Simulation summary

1. MnP-type PdSi (Pnma), (001) facet, 15.2 Å film: r2SCAN+rVV10+SOC electron work function 4.77 eV
2. monoclinic As4P3I3 (Cm): DFT-LDA computed band-gap energy 0.00 eV
3. monoclinic ordered Mg0.5Zn0.5O (Pm), Sb replacing Mg (site 3 of 3), 1 in 6: r2SCAN meta-GGA cell parameter a 4.575 Å, unit-cell parameter b 3.243 Å, c-axis lattice parameter 9.961 Å, ⟨d_NN⟩ (dopant site, 4-fold coordination) 2.256 Å, relative change in mean atomic volume 4.152 %
4. InGaAlN3 (P3m1), Ge substituting for Al, 1 in 4: revPBE+D3(BJ) (remark: doubtful: it includes the strain energy of another functional's geometry) energy of substitution 3.17 eV
5. trigonal TiSnSe4 (P3m1), Cl replacing Se (site 3 of 4), 1 in 16: r2SCAN+D3(BJ) energy of substitution -0.84 eV
6. tetragonal Cs2SbCl6 (I41/amd), neutral Cl vacancy (site 3 of 4), 36-atom cell, from the pure elements: PET-OMat-S (machine-learned potential) ΔE_f 1.01 eV
7. hcp Co (P63/mmc), (0001) facet, 17.8 Å film: WC magnetic moment 1.59 μB per atom
8. orthorhombic ordered Hf0.5Zr0.5Si (Pmc21): DFT (PBEsol) cell parameter a 3.765 Å, unit-cell parameter b 5.240 Å, c-axis lattice parameter 6.888 Å, ρ 7.965 g/cm3, average nearest-neighbor distance 2.578 Å, shortest nearest-neighbor distance 2.454 Å
9. trigonal MgCdZnTe3 (P3m1): r2SCAN meta-GGA cell parameter a 4.501 Å, c-axis lattice parameter 11.11 Å
10. trigonal TiMoCN (P3m1): r2SCAN meta-GGA magnetic moment 0.24 μB per atom
11. D023 HfAl3 (I4/mmm), Mo substituting for Hf, 1 in 10: r2SCAN meta-GGA mean density of states in a window of roughly ±0.4 eV centred on E_F 0.291 states/eV per atom
12. TiO2, (100)-oriented film, about 9 Å thick, with S for the outermost O: DFT (PBEsol) ionization energy 6.30 eV